formula & system & functional & remark & result \\
\hline
pristine (001) facet of C54-type TiSi$_2$ & surface Si atom (bonded to Si and 4 Ti, and to W of the adsorbate; 0.1 Å below the adsorbate-free surface's top heavy atom; one of 2 alike) beside intact adsorbed WCl5, coverage 0.64 × 10¹⁴ cm⁻² & r2SCAN on r2SCAN+rVV10 geometries & the thin slab distorts; the surface is metastable, as it has a lower form; at best metastable, as a reacted form is lower & atoms-in-molecules (AIM) charge on Si in the ground state -0.35 e; atoms-in-molecules (AIM) charge on Si with the core vacancy present and its charge counted -1.00 e \\
Si$_{0.5}$Ge$_{0.5}$(100)-(2×1) with one Cl per dimer atom & etch step Cl2(g) → Cl (held as an anion, near the surface but with no covalent bond to it) + Cl (on its neighbour Si and a further Ge), with the surface's Si-Ge parted (the first reaction of Cl2 near the Si-Si back bond of (*Ge)(*Si)SiCl2; once the site has reacted with 1 Cl2), 1.22 nm² surface cell & HSE06-D3(BJ)//r2SCAN+rVV10 with a ωB97M-V cluster correction & not checked against measurements; includes the strain of a crowded layer; one random arrangement of the alloy & binding energy of the reactant on the surface before reaction (negative if bound) -0.21 eV; reaction energy relative to the separated reactants 0.70 eV \\